Formula & Space group & Case & experimental value & Theory & Remark & ΔE$_{f}$ [eV/atom] \\
\hline
ordered Si$_{2.5}$Ge$_{0.5}$C$_{2}$ & R3m & - & - & DFT (PBE) & doubtful: it includes the strain energy of another functional's geometry & -0.01 \\
TaSnMo$_{2}$Se$_{8}$ & P-6m2 & - & - & PBE+D3(BJ) & - & -0.50 \\
NbSiC$_{2}$ & P3m1 & - & - & DFT (PBE) & - & 0.10 \\
TaRuO$_{4}$ & Pmmm & - & - & DFT (PBEsol) & - & -1.96 \\
Pb$_{2}$HgH$_{6}$ & I4/mmm & - & - & DFT (PBEsol) & - & 0.43 \\
VWNb₂S₈ & P3m1 & - & - & PBE+D3(BJ) & - & -1.07 \\
KScNb$_{2}$O$_{6}$ & I-42m & - & - & DFT (PBEsol) & - & -2.63 \\
PtCoSi & F-43m & - & - & optB88-vdW & doubtful: it includes the strain energy of another functional's geometry & -0.43 \\
InAlNAs & R3m & - & - & DFT (PBE) & - & -0.36 \\
δ1-molybdenum mononitride & - & - & MoN (phase not stated): formation enthalpy -70 kJ/mol & DFT-LDA & doubtful: it includes the strain energy of another functional's geometry & -0.74 \\
tetragonal scheelite bismuth vanadate & I4$_{1}$/a & - & - & WC & doubtful: it includes the strain energy of another functional's geometry & -2.07 \\
rutile tin dioxide & P4$_{2}$/mnm & - & formation enthalpy -579 kJ/mol, or -2 eV/atom (298 K) & DFT-LDA & - & -1.91 \\
BiSb$_{3}$Se$_{6}$ & Cm & - & - & PBE+D3(BJ) & - & -0.30 \\
TiVO$_{4}$ & I-4m2 & initialized as orthorhombic Pmn2_1 & - & DFT (r2SCAN) & - & -2.93 \\
CuCo$_{6}$ & Cmcm & - & - & SevenNet-l3i5 (machine-learned potential) & - & 0.17 \\
W$_{6}$NiZn & Pm-3 & - & - & PET-OMat-S (machine-learned potential) & - & 0.21 \\